DFT results

AlGa₄AsPSb₃ (P1, No. 1), P1 atomic arrangement with 60% mixed pairs
functional: GGA-PBE
total energy minus that of the P1 configuration in which 80% of pairs are unlike: 1.150 meV atom⁻¹